Task: estimate the r2SCAN result for La2Pt4Ga3Ge (space group P-4m2).
Answer: volume 19.5 Å³ per atom

Q: What does r2SCAN give for VCr3Pt12 (space group P4/mmm)?
A: The volume is 14.8 Å³ per atom.

Task: estimate the r2SCAN result for Yb2Pt(BO3)2 (space group P-1).
Answer: volume 12.2 Å³ per atom

Task: estimate the r2SCAN result for NaNp5S8 (space group I-4).
Answer: volume 22.1 Å³ per atom